{"compound": "PbPS₃", "system": "nanosheet", "method": "hybrid DFT (HSE06)", "calculated min. direct gap [eV]": 3.004}